First-principles data

Sb solute in Ag under −0.5 GPa at T = 295 °C
functional: LDA
remark: positive pressure is hydrostatic tension
solute-induced relaxation volume: 7.70 Å3
jump-rate prefactor: 2.33 THz
impurity diffusion activation energy: 1.63 eV
common logarithm of the diffusion constant of the solute in cm²/sec: -16.47

Sb solute in Cu at T = 200 °C
functional: LDA
solute-induced relaxation volume: 11.0 Å3
jump-rate prefactor: 3.57 THz
impurity diffusion activation energy: 1.66 eV
common logarithm of the diffusion constant of the solute in cm²/sec: -19.73

Cd in Ag at 400 °C
functional: DFT-PBEsol
solute-induced relaxation volume: 1.99 Å3
jump-rate prefactor: 1.95 THz